r2SCAN+rVV10 run on monoclinic Ca₄Bi₂Se [Cc, no. 9] finished: cell volume per atom = 29.7 Å³ per atom
r2SCAN+rVV10 run on monoclinic TlPb₂F₇ [C2/m, no. 12] finished: cell volume per atom = 15.5 Å³ per atom
r2SCAN meta-GGA run on tetragonal ThOsIrSiP [P4/nmm, no. 129] finished: cell volume per atom = 16.9 Å³ per atom
r2SCANh run on cubic Ag₃NbTe₄ [P-43m, no. 215] finished: cell volume per atom = 33.4 Å³ per atom
r2SCAN+rVV10 run on monoclinic KTh₂C₂Te₂ [C2/m, no. 12] finished: cell volume per atom = 26.4 Å³ per atom
r2SCAN meta-GGA run on TlCuSc2Se4 [R3m] finished: cell volume per atom = 23.8 Å³ per atom
r2SCAN meta-GGA run on tetragonal Ir₃Zn₂B₂ [P-4m2, no. 115] finished: cell volume per atom = 12.2 Å³ per atom
r2SCAN meta-GGA run on hexagonal RbYO₂ [P6₃/mmc, no. 194] finished: cell volume per atom = 17.1 Å³ per atom